DFT results

| Formula | Space group | Theory | Result |
|---|---|---|---|
| orthorhombic Cd<sub>3</sub>Be<sub>2</sub>Se<sub>5</sub> | #44 | SG4 | transverse speed of sound in a polycrystal 2.058 km/s; elastic Debye temperature 241.7 K |
| tetragonal HfTa<sub>2</sub>Fe<sub>3</sub> | #123 | PBEsol | lowest optical phonon at the zone centre (negative if imaginary) 72.33 cm⁻¹ |